NaBaNb2O6 (#123) / r²SCAN / net moment: 0.00 μB per atom
TiWRe (P4mm) / r²SCAN / net moment: 0.00 μB per atom
CuHg2BS4 (#82) / r²SCAN / net moment: 0.00 μB per atom
Ba4CuGa3 (#25) / r2SCAN+rVV10 (remark: the magnetic order is undecided) / net moment: 0.00 μB per atom
monoclinic Li2MnO3 / r2SCAN+rVV10 / net moment: 0.00 μB per atom
CuPdS2 (#14) / r²SCAN / net moment: 0.00 μB per atom
Gd3AlO6 (P-1) / r²SCAN / net moment: 0.00 μB per atom
ScPdZn (#63) / r²SCAN / net moment: 0.00 μB per atom
cubic Y2O3 (#206) / r²SCAN / net moment: 0.00 μB per atom
TiNb2C2 (#164) / r²SCAN / net moment: 0.00 μB per atom
CsAgCu2Cl4 (#23) / r2SCAN+rVV10 / net moment: 0.00 μB per atom
LiGeSbSe3 (#1) / r2SCAN+rVV10 / net moment: 0.00 μB per atom
LaGaTeO6 (#149) / r²SCAN / net moment: 0.00 μB per atom
Ag3BiMg2O6 (#167) / r²SCAN / net moment: 0.00 μB per atom
BaSrLuBiO6 (Pc) / r²SCAN / net moment: 0.00 μB per atom
ThMnCo4 (#187) / r²SCAN / net moment: 1.50 μB per atom
Cu5Au (Cmmm) / r2SCAN+rVV10 / net moment: 0.00 μB per atom
SrIrP (#198) / r2SCAN+rVV10 / net moment: 0.00 μB per atom
Nd5Ga2 (#15) / r²SCAN (remark: 4f moments left out) / net moment: 0.42 μB per atom
InAl3Te4 (#186) / HSEsol / net moment: 0.00 μB per atom
YbPd3 (#221) / r²SCAN (remark: the magnetic order is undecided) / net moment: 0.00 μB per atom
LaN2 (C2/c) / r²SCAN / net moment: 0.00 μB per atom
HfTi4Bi4 (#87) / r²SCAN / net moment: 0.51 μB per atom
Ca2VCl6 (#12) / r2SCAN+U+rVV10 (remark: the magnetic order is undecided) / net moment: 0.33 μB per atom
Sb16Se21S3 (P-1) / HSE06+D3 / net moment: 0.00 μB per atom
Al2SnTe (#122) / r²SCAN / net moment: 0.00 μB per atom
Ca2ZnSe2S (#36) / HSE / net moment: 0.00 μB per atom
BaFeO4 (#88) / r²SCAN / net moment: 0.00 μB per atom
HfCu (#129) / rev-vdW-DF2 / net moment: 0.00 μB per atom
TiTaSe (#129) / optB86b-vdW / net moment: 0.00 μB per atom
ThCu2In (#225) / r²SCAN / net moment: 0.00 μB per atom
CaRhAl (Pbcm) / r²SCAN / net moment: 0.00 μB per atom